Simulation summary

| compound | symmetry | system | method | remark | result |
|---|---|---|---|---|---|
| hexagonal Ti2AlC | P63/mmc | helium trapped by the aluminum vacancy, He in 3-fold Ti coordination | DFT (r2SCAN) | - | lowest of the three local vibrational mode energies of He (host atoms fixed) 34 meV; energy quantum of the second-highest of the three localised helium vibrations with the host held fixed 34 meV; energy of the highest of the three local vibrational modes of He in a frozen host lattice 47 meV |
| 4H-SiC | P63mc | substitutional Y impurity at the Si site, k configuration on the Si sublattice, M(q = +1) = 0 μ_B, M(q = 0) = 1 μ_B | DFT (r2SCAN) | the spin is unsure; may be a broken-symmetry spin state; one charge would lose its carrier to a band; this method missed its lab check | trap level E_t − E_v (+1/0) -0.04 eV; trap depth E_c − E_t (+1/0) 2.65 eV |
| near-interface H interstitial in SiO2/Ge(001) | - | d = 0.4 Å from interface 2 into a-SiO2, bonding: 1 O (q = +1), 1 O (q = -1) | hybrid DFT (HSE06) | one site in one model; one charge is only metastable; the H stays a proton, with its electrons on the stack's own atoms; this method missed its lab check | energy of the +1/0 charge transition level above the valence-band maximum of germanium 0.96 eV; distance of the (+1/0) trap level below E_C of Ge -0.29 eV; +1/0 CTL referenced to the VBM of amorphous SiO2 4.71 eV; E_CBM(a-SiO2) − ε(+1/0) 2.76 eV |
| non-crystalline In–Ga–Zn oxide with [In]:[Ga]:[Zn] = 2:1:2 | - | O atom (bonded to 2 In and 2 Zn; 3.87 Å from the defect) at an O vacancy (charge +2; the missing O was bonded to 2 In, 1 Ga and 1 Zn; nearest metals Zn at 2.0 Å, Ga at 2.5 Å, In at 2.6 Å, In at 2.7 Å and Ga at 2.8 Å) | DFT (r2SCAN) | not checked against measurements; a learned potential made the glass; without the cell's charged background, about 0.2 eV higher per unit of positive charge; with the core hole its sign may differ | initial-state O 1s core-level shift (CLS) from the mean O binding energy in the defect-free film -0.27 eV; change in the atom's initial-state O 1s binding energy on introducing the defect -0.01 eV |
| m-HfO2 | - | defect pair of a substitutional W impurity at the Hf site and a substitutional Mg impurity at the Hf site, charge +1, spin 1/2, about C1 symmetry, nucleus: Hf with 7 O at 2.03 to 2.21 Å, 2.17 Å from the atom with the most spin | DD-PBE0 on HSE06 geometries | this charge is never the stable one; the isotropic part lacks core polarization | isotropic hyperfine coupling constant of ¹⁷⁷Hf -18.3 MHz; axial part (A∥ − A_iso)/2 of the ¹⁷⁷Hf hyperfine tensor -0.84 MHz |
| Q³ α-cristobalite SiO2(101) surface (4.9 SiOH nm⁻²) | - | band of the Si-O stretch of OH bonded to Si (mixed with the bend of OH bonded to Si; motion of the slab's own bonds; the lower in wavenumber of 2 such; 2 modes per cell) at the reacting site before the step O-SiMe3* + AlMe2(OiPr) → O-AlMe(OiPr)* + SiMe4 (earlier: SiMe3(NMe2) binds at O-H and loses NMe2 as HNMe2), slab model with a cell area of 1.6 nm² | rev-vdW-DF2 | - | bond length averaged over the stretching bonds 1.644 angstrom |
| N diffusion along the coincidence interface of Rh(111) with N-terminated WC-type TaN(0001) | - | 16:13 coincidence cell, rotation angle 13.9°, TaN strained by 1.5% and 1.5% | DFT (r2SCAN) | this method missed its lab check; an idealized interface | energy penalty for substitutional occupancy by N relative to its most stable state there 0.03 eV; excess energy of N on an interstitial site over the most favorable N configuration there 0.00 eV |
| a shorted capacitor of tetragonal (P4mm) PbTiO3 (001) between RuO2-ended SrRuO3(001) electrodes | - | 17 cation planes thick, ending in PbO, cubic perovskite SrRuO3 strained to fit the film, abrupt single-domain model, with Ca in place of all the outermost cations at its top interface | RPBE on r2SCAN+rVV10 geometries | not checked against measurements; sensitive to spin; a band edge is near the Fermi level in r2SCAN+rVV10, so carriers may spill into the film | Δ[(φ_n,top + φ_n,bottom)/2] between polarization states (up − down) -0.13 eV |